ZrSnSi2Se6 (space group P312); r²SCAN+rVV10; highest hole effective mass in any crystal direction: 1.05 m_0; energy separation to the next band at the valence band maximum: 1.59 eV; minimum VB1–VB2 splitting over states near the VBM: 0.96 eV; abs(Ev↑ − Ev↓): 0.00 eV
ordered Ga0.5Al0.5Ge0.5Si0.5As (space group P63mc); r²SCAN+rVV10; highest hole effective mass in any crystal direction: 0.88 m_0; energy separation to the next band at the valence band maximum: 0.00 eV; minimum VB1–VB2 splitting over states near the VBM: 0.00 eV; abs(Ev↑ − Ev↓): 0.00 eV
TmAgGeTe3 (space group P3m1); r²SCAN+rVV10; highest hole effective mass in any crystal direction: 0.49 m_0; energy separation to the next band at the valence band maximum: 0.79 eV; minimum VB1–VB2 splitting over states near the VBM: 0.48 eV; abs(Ev↑ − Ev↓): 0.00 eV
Li2GaGeO3N (space group P21); a calculation of effective masses (r²SCAN on HSE06's structure, without spin-orbit coupling) (remark: or more); highest hole effective mass in any crystal direction: 50 m_0
Li2ZnGa2O5 (space group Cm); a calculation of effective masses (r²SCAN on HSE06's structure, without spin-orbit coupling) (remark: or more); highest hole effective mass in any crystal direction: 50 m_0
WTeSe (space group P63mc); r²SCAN+rVV10; highest hole effective mass in any crystal direction: 1.27 m_0; energy separation to the next band at the valence band maximum: 0.61 eV; minimum VB1–VB2 splitting over states near the VBM: 0.21 eV; abs(Ev↑ − Ev↓): 0.00 eV